Compound & Space group & Method & Calculated band gap E_g [eV] \\
\hline
perovskite gadolinium orthogallate & - & HSE06 & 5.72 \\
Ti3SnO8 & Cmmm & HSE06 & 3.36 \\